Relaxed structures from a DFT study of a Si vacancy near the interface of pseudomorphic Ge on Si(001)

They can include metastable forms and reference structures, such as a clean host or a free molecule. Learned potentials proposed many of the starting structures, and made any amorphous part.

A periodic cell (Ge120Si119), relaxed in r2SCAN:
239
Lattice="12.174 0 0 0 12.174 0 0 0 33.8162" pbc="T T T"
Ge 7.913 0.61 0.716
Ge 11.565 1.829 0.715
Ge 3.047 3.047 0.714
Ge 6.691 4.267 0.719
Ge 10.343 5.478 0.72
Ge 1.831 6.698 0.719
Ge 5.482 7.909 0.718
Ge 9.127 9.129 0.714
Ge 0.609 10.347 0.715
Ge 4.261 11.566 0.717
Ge 0 0.001 2.177
Ge 3.653 1.22 2.179
Ge 7.303 2.437 2.178
Ge 10.954 3.652 2.181
Ge 2.437 4.871 2.181
Ge 6.087 6.088 2.187
Ge 9.738 7.305 2.181
Ge 1.22 8.524 2.181
Ge 4.871 9.74 2.178
Ge 8.521 10.956 2.178
Ge 1.825 0.611 3.634
Ge 5.478 1.828 3.636
Ge 9.129 3.043 3.637
Ge 0.609 4.262 3.635
Ge 4.26 5.479 3.64
Ge 7.914 6.697 3.641
Ge 11.566 7.914 3.635
Ge 3.045 9.133 3.637
Ge 6.696 10.349 3.636
Ge 10.348 11.565 3.634
Ge 6.087 0.001 5.096
Ge 9.739 1.217 5.095
Ge 1.217 2.436 5.095
Ge 4.87 3.653 5.098
Ge 8.522 4.869 5.098
Ge 0 6.088 5.096
Ge 3.652 7.307 5.098
Ge 7.304 8.524 5.098
Ge 10.957 9.74 5.095
Ge 2.435 10.96 5.095
Ge 7.913 0.609 6.554
Ge 11.565 1.827 6.554
Ge 3.043 3.044 6.555
Ge 6.696 4.261 6.556
Ge 10.349 5.479 6.555
Ge 1.825 6.697 6.555
Ge 5.478 7.915 6.556
Ge 9.131 9.132 6.555
Ge 0.609 10.35 6.553
Ge 4.261 11.567 6.555
Ge 0 0.001 8.015
Ge 3.651 1.219 8.015
Ge 7.305 2.435 8.015
Ge 10.956 3.653 8.014
Ge 2.434 4.871 8.014
Ge 6.087 6.088 8.015
Ge 9.74 7.306 8.014
Ge 1.217 8.524 8.014
Ge 4.869 9.741 8.015
Ge 8.523 10.958 8.015
Ge 1.825 0.611 9.475
Ge 5.478 1.827 9.473
Ge 9.131 3.044 9.473
Ge 0.608 4.262 9.473
Ge 4.26 5.48 9.472
Ge 7.914 6.697 9.472
Ge 11.566 7.914 9.473
Ge 3.043 9.133 9.473
Ge 6.696 10.35 9.473
Ge 10.349 11.566 9.474
Ge 6.087 0.001 10.934
Ge 9.739 1.218 10.935
Ge 1.215 2.437 10.934
Ge 4.868 3.653 10.931
Ge 8.522 4.871 10.932
Ge 0 6.088 10.934
Ge 3.651 7.306 10.932
Ge 7.306 8.524 10.931
Ge 10.959 9.74 10.934
Ge 2.434 10.958 10.935
Ge 7.913 0.61 12.393
Ge 11.564 1.827 12.395
Ge 3.041 3.048 12.39
Ge 6.695 4.261 12.388
Ge 10.347 5.479 12.392
Ge 1.826 6.698 12.392
Ge 5.478 7.916 12.387
Ge 9.133 9.129 12.39
Ge 0.61 10.35 12.395
Ge 4.261 11.567 12.393
Ge 3.65 1.222 13.849
Ge 6.087 6.089 13.844
Ge 8.524 10.955 13.849
Ge 0 0.001 13.855
Ge 7.304 2.438 13.85
Ge 10.955 3.655 13.855
Ge 2.436 4.873 13.854
Ge 9.738 7.304 13.854
Ge 1.218 8.522 13.855
Ge 4.87 9.739 13.85
Ge 1.829 0.611 15.309
Ge 5.475 1.834 15.303
Ge 9.127 3.049 15.311
Ge 0.609 4.263 15.309
Ge 4.266 5.485 15.306
Ge 7.908 6.692 15.306
Ge 11.564 7.914 15.309
Ge 3.047 9.128 15.311
Ge 6.699 10.343 15.303
Ge 10.345 11.567 15.309
Ge 6.087 0.001 16.753
Ge 9.738 1.222 16.771
Ge 1.225 2.439 16.773
Ge 4.882 3.664 16.771
Ge 8.519 4.875 16.779
Ge 0 6.089 16.774
Ge 3.655 7.303 16.779
Ge 7.293 8.513 16.771
Ge 10.949 9.738 16.773
Ge 2.436 10.956 16.771
Si 7.901 0.616 18.163
Si 11.568 1.831 18.169
Si 3.058 3.055 18.169
Si 6.698 4.269 18.194
Si 10.347 5.488 18.178
Si 1.828 6.69 18.178
Si 5.476 7.909 18.194
Si 9.117 9.123 18.17
Si 0.606 10.346 18.169
Si 4.274 11.561 18.163
Si 0 0.002 19.519
Si 3.688 1.226 19.503
Si 7.313 2.433 19.542
Si 10.96 3.66 19.527
Si 2.44 4.867 19.542
Si 9.735 7.311 19.543
Si 1.215 8.518 19.527
Si 4.862 9.744 19.542
Si 8.487 10.952 19.504
Si 6.087 6.089 19.565
Si 1.86 0.624 20.837
Si 10.315 11.553 20.838
Si 5.489 1.826 20.909
Si 9.149 3.039 20.894
Si 0.605 4.263 20.895
Si 4.251 5.48 20.924
Si 7.924 6.697 20.924
Si 11.57 7.915 20.896
Si 3.027 9.138 20.894
Si 6.686 10.351 20.909
Si 9.762 1.186 22.231
Si 1.211 2.406 22.226
Si 10.965 9.774 22.229
Si 2.414 10.991 22.23
Si 6.088 0.002 22.286
Si 4.852 3.639 22.278
Si 8.532 4.848 22.27
Si 0 6.089 22.265
Si 3.643 7.329 22.27
Si 7.323 8.538 22.279
Si 7.954 0.584 23.624
Si 11.683 1.473 23.564
Si 2.992 3.052 23.624
Si 6.692 4.243 23.624
Si 10.39 5.362 23.628
Si 1.785 6.814 23.628
Si 5.483 7.934 23.625
Si 9.183 9.125 23.625
Si 0.495 10.705 23.566
Si 4.223 11.593 23.624
Si 11.01 3.42 24.936
Si 1.165 8.757 24.937
Si 3.423 1.17 25.009
Si 7.256 2.391 24.978
Si 2.391 4.922 24.966
Si 6.087 6.088 24.971
Si 9.784 7.254 24.966
Si 4.919 9.785 24.98
Si 8.752 11.007 25.01
Si 5.365 1.787 26.317
Si 9.127 2.99 26.319
Si 0.585 4.223 26.321
Si 4.243 5.484 26.32
Si 7.932 6.691 26.32
Si 11.589 7.953 26.321
Si 3.048 9.184 26.32
Si 6.81 10.389 26.317
Si 1.476 0.5 26.374
Si 10.699 11.674 26.377
Si 6.087 0.001 27.68
Si 9.771 1.205 27.715
Si 1.185 2.416 27.713
Si 4.848 3.644 27.674
Si 8.537 4.851 27.664
Si 0 6.088 27.659
Si 3.638 7.324 27.665
Si 7.326 8.531 27.675
Si 10.987 9.758 27.715
Si 2.401 10.969 27.715
Si 7.914 0.605 29.047
Si 3.039 3.028 29.05
Si 6.697 4.252 29.021
Si 10.35 5.489 29.035
Si 1.824 6.687 29.035
Si 5.477 7.924 29.022
Si 4.258 11.571 29.047
Si 11.551 1.858 29.104
Si 9.134 9.147 29.052
Si 0.622 10.316 29.104
Si 0 0 30.424
Si 3.658 1.216 30.416
Si 7.309 2.441 30.402
Si 10.95 3.685 30.437
Si 2.431 4.864 30.402
Si 6.087 6.088 30.381
Si 9.742 7.31 30.403
Si 1.224 8.49 30.438
Si 4.865 9.735 30.402
Si 8.515 10.96 30.416
Si 1.83 0.607 31.779
Si 5.487 1.829 31.771
Si 9.122 3.057 31.779
Si 0.614 4.272 31.783
Si 4.265 5.476 31.756
Si 7.908 6.699 31.757
Si 11.56 7.904 31.783
Si 3.052 9.119 31.779
Si 6.687 10.347 31.772
Si 10.344 11.568 31.779
Si 6.087 0.001 33.128
Si 9.736 1.224 33.129
Si 1.22 2.437 33.13
Si 4.871 3.657 33.123
Si 8.512 4.88 33.13
Si 0 6.088 33.143
Si 3.662 7.295 33.13
Si 7.302 8.519 33.123
Si 10.954 9.739 33.13
Si 2.438 10.952 33.129

A periodic cell (Ge120Si119), relaxed in r2SCAN:
239
Lattice="12.174 0 0 0 12.174 0 0 0 33.8162" pbc="T T T"
Ge 7.912 0.612 0.697
Ge 11.554 1.825 0.7
Ge 3.035 3.044 0.69
Ge 6.708 4.279 0.674
Ge 10.342 5.479 0.691
Ge 1.803 6.679 0.674
Ge 5.475 7.915 0.689
Ge 9.13 9.132 0.7
Ge 0.598 10.346 0.697
Ge 4.255 11.566 0.682
Ge 3.648 1.217 2.154
Ge 7.307 2.449 2.151
Ge 10.948 3.654 2.163
Ge 2.424 4.869 2.157
Ge 6.085 6.09 2.156
Ge 9.736 7.304 2.163
Ge 1.203 8.509 2.151
Ge 4.862 9.741 2.154
Ge 8.517 10.959 2.165
Ge 12.167 12.172 2.165
Ge 1.823 0.607 3.619
Ge 5.476 1.834 3.61
Ge 9.125 3.047 3.626
Ge 0.602 4.26 3.623
Ge 4.255 5.479 3.614
Ge 7.908 6.697 3.622
Ge 11.559 7.91 3.626
Ge 3.034 9.123 3.61
Ge 6.687 10.35 3.619
Ge 10.342 11.565 3.627
Ge 6.082 0.006 5.079
Ge 9.733 1.219 5.089
Ge 1.212 2.433 5.085
Ge 4.862 3.653 5.081
Ge 8.514 4.872 5.089
Ge 12.168 6.085 5.089
Ge 3.647 7.304 5.082
Ge 7.297 8.524 5.085
Ge 10.95 9.738 5.089
Ge 2.428 10.95 5.079
Ge 7.905 0.609 6.549
Ge 3.038 3.043 6.547
Ge 6.687 4.261 6.549
Ge 1.822 6.695 6.549
Ge 5.471 7.913 6.548
Ge 0.604 10.347 6.549
Ge 4.255 11.565 6.541
Ge 11.56 1.826 6.55
Ge 10.341 5.478 6.552
Ge 9.123 9.13 6.55
Ge 12.168 -0.001 8.014
Ge 3.645 1.215 8.011
Ge 7.296 2.434 8.014
Ge 10.95 3.651 8.016
Ge 2.429 4.869 8.013
Ge 6.079 6.087 8.013
Ge 9.732 7.304 8.016
Ge 1.213 8.521 8.015
Ge 4.864 9.741 8.011
Ge 8.514 10.957 8.014
Ge 1.821 0.608 9.477
Ge 5.47 1.823 9.477
Ge 9.123 3.042 9.477
Ge 0.604 4.26 9.477
Ge 4.255 5.477 9.478
Ge 7.905 6.694 9.478
Ge 11.56 7.913 9.478
Ge 3.039 9.132 9.477
Ge 6.688 10.347 9.477
Ge 10.341 11.564 9.477
Ge 9.732 1.216 10.942
Ge 1.213 2.434 10.942
Ge 4.862 3.651 10.942
Ge 8.514 4.868 10.942
Ge 12.169 6.086 10.942
Ge 3.646 7.304 10.942
Ge 7.295 8.52 10.942
Ge 10.95 9.738 10.942
Ge 2.43 10.957 10.944
Ge 6.078 12.172 10.944
Ge 7.905 0.609 12.405
Ge 11.56 1.825 12.403
Ge 3.038 3.042 12.408
Ge 6.687 4.26 12.407
Ge 10.341 5.477 12.403
Ge 1.821 6.693 12.407
Ge 5.471 7.912 12.408
Ge 9.122 9.129 12.404
Ge 0.603 10.345 12.405
Ge 4.254 11.564 12.412
Ge 3.649 1.22 13.877
Ge 7.297 2.435 13.871
Ge 10.951 3.651 13.867
Ge 2.43 4.868 13.874
Ge 6.078 6.086 13.874
Ge 9.73 7.302 13.867
Ge 1.21 8.518 13.871
Ge 4.858 9.734 13.877
Ge 8.512 10.956 13.867
Ge 12.169 12.172 13.867
Ge 1.821 0.604 15.331
Ge 5.475 1.832 15.341
Ge 9.126 3.044 15.328
Ge 0.601 4.258 15.332
Ge 4.254 5.476 15.341
Ge 7.907 6.695 15.332
Ge 11.556 7.909 15.329
Ge 3.033 9.12 15.341
Ge 6.687 10.349 15.331
Ge 10.341 11.564 15.325
Ge 6.08 0.001 16.803
Ge 9.733 1.216 16.792
Ge 1.211 2.43 16.797
Ge 4.871 3.659 16.818
Ge 8.52 4.869 16.799
Ge 12.161 6.084 16.799
Ge 3.635 7.293 16.818
Ge 7.296 8.523 16.797
Ge 10.947 9.737 16.792
Ge 2.427 10.952 16.802
Si 7.91 0.609 18.204
Si 11.557 1.82 18.202
Si 3.035 3.038 18.209
Si 6.707 4.272 18.224
Si 10.341 5.476 18.213
Si 1.8 6.679 18.225
Si 5.472 7.914 18.209
Si 9.124 9.132 18.202
Si 0.596 10.343 18.203
Si 4.253 11.563 18.211
Si 3.638 1.213 19.57
Si 7.309 2.431 19.57
Si 10.947 3.641 19.566
Si 2.405 4.841 19.585
Si 6.1 6.109 19.583
Si 9.734 7.31 19.565
Si 1.198 8.52 19.57
Si 4.866 9.739 19.57
Si 8.522 10.958 19.563
Si 12.158 12.168 19.563
Si 1.805 0.598 20.933
Si 5.474 1.825 20.922
Si 9.134 3.035 20.943
Si 4.253 5.476 20.903
Si 11.547 7.915 20.941
Si 3.031 9.128 20.922
Si 6.7 10.354 20.931
Si 10.34 11.563 20.939
Si 0.578 4.203 20.969
Si 7.927 6.745 20.966
Si 6.081 -0.001 22.284
Si 9.729 1.202 22.32
Si 4.839 3.651 22.263
Si 8.514 4.879 22.278
Si 12.166 6.072 22.278
Si 3.667 7.301 22.262
Si 10.95 9.747 22.318
Si 2.422 10.953 22.286
Si 1.15 2.349 22.368
Si 7.353 8.598 22.361
Si 3.019 3.017 23.632
Si 6.658 4.292 23.61
Si 10.34 5.475 23.64
Si 1.849 6.659 23.609
Si 5.487 7.935 23.631
Si 4.252 11.564 23.625
Si 7.889 0.628 23.668
Si 0.614 10.321 23.67
Si 11.504 1.656 23.806
Si 9.171 9.287 23.796
Si 3.623 1.197 24.982
Si 7.246 2.477 24.962
Si 10.925 3.619 24.998
Si 2.428 4.847 24.984
Si 6.08 6.106 24.983
Si 9.755 7.333 24.996
Si 1.263 8.473 24.96
Si 4.882 9.756 24.98
Si 8.611 11.21 25.245
Si 12.064 11.901 25.264
Si 5.444 1.825 26.34
Si 9.074 3.03 26.329
Si 0.591 4.247 26.331
Si 4.254 5.478 26.334
Si 7.916 6.71 26.331
Si 11.607 7.927 26.325
Si 3.063 9.131 26.34
Si 6.698 10.396 26.349
Si 1.808 0.559 26.353
Si 9.585 1.009 27.418
Si 11.109 9.963 27.401
Si 6.04 0.009 27.717
Si 1.178 2.4 27.677
Si 4.839 3.649 27.693
Si 8.499 4.873 27.688
Si 0.009 6.087 27.688
Si 3.67 7.308 27.692
Si 7.331 8.559 27.674
Si 2.474 10.949 27.719
Si 11.446 1.703 28.875
Si 9.24 9.265 28.864
Si 7.896 0.616 29.007
Si 3.006 3.03 29.042
Si 6.673 4.267 29.043
Si 10.341 5.48 29.023
Si 1.836 6.692 29.043
Si 5.504 7.929 29.041
Si 0.616 10.347 29.006
Si 4.257 11.566 29.087
Si 10.915 3.58 30.305
Si 9.77 7.385 30.299
Si 8.536 10.965 30.35
Si 3.631 1.223 30.416
Si 7.296 2.441 30.384
Si 2.424 4.86 30.399
Si 6.085 6.1 30.399
Si 1.212 8.52 30.382
Si 4.879 9.736 30.416
Si 12.148 12.17 30.352
Si 1.79 0.612 31.743
Si 9.125 3.04 31.736
Si 0.569 4.219 31.703
Si 7.942 6.742 31.7
Si 11.558 7.92 31.735
Si 6.721 10.346 31.742
Si 10.342 11.566 31.738
Si 5.474 1.826 31.754
Si 4.255 5.48 31.757
Si 3.036 9.133 31.753
Si 9.734 1.217 33.102
Si 1.198 2.434 33.105
Si 4.87 3.655 33.11
Si 8.536 4.897 33.068
Si 12.148 6.064 33.069
Si 3.639 7.305 33.109
Si 7.311 8.525 33.104
Si 10.95 9.742 33.102
Si 2.417 10.961 33.101
Si 6.093 12.172 33.1

A periodic cell (Ge120Si119, charge +1, net moment 1 μB), relaxed in r2SCAN:
239
Lattice="12.174 0 0 0 12.174 0 0 0 33.8162" pbc="T T T"
Ge 7.916 0.632 0.696
Ge 11.57 1.85 0.699
Ge 3.053 3.066 0.696
Ge 6.708 4.292 0.688
Ge 10.357 5.505 0.695
Ge 1.831 6.721 0.695
Ge 5.482 7.938 0.692
Ge 9.131 9.157 0.694
Ge 0.609 10.37 0.699
Ge 4.263 11.589 0.695
Ge 12.172 0.021 2.164
Ge 3.653 1.238 2.163
Ge 7.308 2.461 2.157
Ge 10.959 3.676 2.162
Ge 2.439 4.892 2.159
Ge 6.089 6.11 2.157
Ge 9.739 7.328 2.158
Ge 1.216 8.542 2.161
Ge 4.868 9.76 2.159
Ge 8.519 10.978 2.162
Ge 1.825 0.624 3.622
Ge 5.481 1.845 3.619
Ge 9.133 3.06 3.622
Ge 0.615 4.278 3.622
Ge 4.267 5.496 3.62
Ge 7.917 6.712 3.621
Ge 11.565 7.929 3.622
Ge 3.043 9.146 3.621
Ge 6.692 10.363 3.621
Ge 10.344 11.58 3.623
Ge 6.081 0.014 5.082
Ge 9.734 1.23 5.085
Ge 1.215 2.449 5.085
Ge 4.87 3.667 5.083
Ge 8.522 4.884 5.084
Ge 0 6.102 5.082
Ge 3.652 7.319 5.081
Ge 7.3 8.535 5.081
Ge 10.95 9.751 5.083
Ge 2.428 10.968 5.083
Ge 7.906 0.615 6.548
Ge 11.561 1.833 6.548
Ge 3.043 3.052 6.547
Ge 6.697 4.269 6.549
Ge 10.351 5.487 6.548
Ge 1.828 6.705 6.548
Ge 5.478 7.921 6.548
Ge 9.126 9.137 6.549
Ge 0.603 10.354 6.548
Ge 4.254 11.572 6.546
Ge 12.162 0.003 8.01
Ge 3.643 1.221 8.01
Ge 7.297 2.438 8.012
Ge 10.953 3.659 8.011
Ge 2.435 4.877 8.009
Ge 6.087 6.094 8.01
Ge 9.736 7.311 8.009
Ge 1.212 8.527 8.009
Ge 4.861 9.744 8.008
Ge 8.509 10.96 8.01
Ge 1.816 0.605 9.475
Ge 5.469 1.821 9.476
Ge 9.125 3.043 9.475
Ge 0.608 4.262 9.473
Ge 4.261 5.479 9.475
Ge 7.912 6.697 9.478
Ge 11.562 7.914 9.476
Ge 3.039 9.128 9.477
Ge 6.686 10.344 9.478
Ge 10.336 11.562 9.477
Ge 9.724 1.213 10.937
Ge 1.208 2.432 10.934
Ge 4.864 3.649 10.936
Ge 8.518 4.869 10.938
Ge -0.001 6.087 10.935
Ge 3.65 7.302 10.939
Ge 7.296 8.518 10.94
Ge 10.943 9.735 10.939
Ge 2.419 10.95 10.937
Ge 6.068 12.164 10.942
Ge 7.897 0.6 12.403
Ge 11.554 1.817 12.398
Ge 3.035 3.035 12.398
Ge 6.689 4.252 12.401
Ge 10.346 5.472 12.398
Ge 1.823 6.688 12.402
Ge 5.474 7.902 12.409
Ge 9.121 9.122 12.408
Ge 0.598 10.336 12.405
Ge 4.244 11.547 12.411
Ge 3.634 1.206 13.861
Ge 7.289 2.425 13.865
Ge 10.949 3.643 13.858
Ge 2.429 4.859 13.861
Ge 6.083 6.073 13.869
Ge 9.736 7.292 13.864
Ge 1.207 8.508 13.866
Ge 4.848 9.716 13.877
Ge 8.499 10.947 13.866
Ge 12.156 12.163 13.86
Ge 1.811 0.592 15.322
Ge 5.459 1.815 15.327
Ge 9.121 3.03 15.319
Ge 0.6 4.244 15.32
Ge 4.249 5.462 15.327
Ge 7.913 6.675 15.324
Ge 11.559 7.895 15.329
Ge 3.025 9.095 15.346
Ge 6.676 10.335 15.332
Ge 10.332 11.55 15.322
Ge 9.725 1.204 16.784
Ge 1.199 2.417 16.787
Ge 4.849 3.637 16.797
Ge 8.518 4.849 16.793
Ge 12.164 6.062 16.791
Ge 3.623 7.257 16.82
Ge 7.292 8.501 16.78
Ge 10.943 9.723 16.784
Ge 2.418 10.938 16.785
Ge 6.058 12.164 16.794
Si 7.898 0.598 18.188
Si 11.551 1.804 18.196
Si 3.016 3.022 18.207
Si 6.683 4.245 18.191
Si 10.346 5.452 18.203
Si 1.793 6.625 18.24
Si 5.468 7.889 18.186
Si 9.118 9.11 18.184
Si 0.598 10.323 18.189
Si 4.231 11.555 18.206
Si 7.287 2.418 19.547
Si 6.067 6.066 19.546
Si 9.728 7.285 19.541
Si 1.207 8.493 19.542
Si 4.867 9.721 19.531
Si 8.509 10.942 19.531
Si 12.168 12.15 19.544
Si 3.612 1.208 19.57
Si 10.947 3.62 19.568
Si 2.371 4.779 19.633
Si 5.456 1.816 20.903
Si 9.121 3.022 20.918
Si 4.235 5.449 20.909
Si 7.898 6.682 20.9
Si 11.559 7.884 20.9
Si 3.05 9.096 20.884
Si 6.69 10.341 20.894
Si 10.341 11.551 20.895
Si 1.782 0.59 20.956
Si 0.538 4.106 21.059
Si 9.749 1.195 22.245
Si 10.965 9.728 22.247
Si 2.46 10.92 22.231
Si 6.09 12.173 22.247
Si 4.825 3.628 22.265
Si 8.501 4.857 22.261
Si 12.159 6.056 22.269
Si 3.648 7.288 22.257
Si 7.304 8.519 22.252
Si 1.045 2.209 22.529
Si 7.926 0.629 23.599
Si 2.985 3.018 23.638
Si 6.664 4.26 23.615
Si 10.328 5.479 23.621
Si 1.811 6.714 23.611
Si 5.476 7.919 23.608
Si 9.132 9.146 23.602
Si 0.615 10.406 23.582
Si 4.265 11.575 23.608
Si 0.084 0.26 24.692
Si 8.546 10.99 24.949
Si 3.696 1.235 24.984
Si 7.322 2.452 24.964
Si 10.975 3.68 24.97
Si 2.433 4.888 24.972
Si 6.088 6.1 24.968
Si 9.738 7.326 24.967
Si 1.22 8.568 24.957
Si 4.888 9.758 24.961
Si 10.432 11.719 26.163
Si 1.819 0.666 26.265
Si 5.511 1.851 26.334
Si 9.15 3.076 26.308
Si 0.607 4.297 26.323
Si 4.262 5.501 26.324
Si 7.915 6.721 26.322
Si 11.571 7.957 26.308
Si 3.052 9.162 26.313
Si 6.719 10.378 26.316
Si 9.763 1.252 27.649
Si 10.992 9.85 27.587
Si 2.424 11.001 27.643
Si 6.106 0.022 27.682
Si 1.227 2.468 27.669
Si 4.88 3.678 27.682
Si 8.531 4.9 27.675
Si 0.006 6.133 27.678
Si 3.658 7.335 27.676
Si 7.316 8.555 27.674
Si 7.939 0.635 29.023
Si 11.575 1.861 29.026
Si 3.05 3.072 29.034
Si 6.706 4.292 29.037
Si 10.357 5.514 29.031
Si 1.834 6.732 29.037
Si 5.487 7.948 29.032
Si 9.164 9.204 28.981
Si 0.612 10.393 29.013
Si 4.256 11.604 29.016
Si 0.006 0.035 30.389
Si 3.658 1.246 30.393
Si 7.32 2.462 30.386
Si 10.966 3.685 30.39
Si 2.442 4.901 30.392
Si 6.096 6.121 30.392
Si 9.758 7.365 30.361
Si 1.219 8.564 30.383
Si 4.865 9.776 30.382
Si 8.536 10.988 30.386
Si 5.49 1.852 31.748
Si 7.931 6.743 31.734
Si 11.572 7.949 31.746
Si 3.044 9.165 31.749
Si 6.699 10.38 31.74
Si 1.831 0.637 31.753
Si 9.141 3.074 31.752
Si 0.617 4.29 31.754
Si 4.27 5.508 31.753
Si 10.356 11.595 31.753
Si 6.092 0.026 33.106
Si 9.744 1.246 33.11
Si 1.223 2.462 33.111
Si 4.879 3.678 33.105
Si 8.534 4.909 33.096
Si 0.005 6.118 33.104
Si 3.654 7.334 33.104
Si 7.305 8.554 33.1
Si 10.96 9.768 33.109
Si 2.436 10.984 33.111
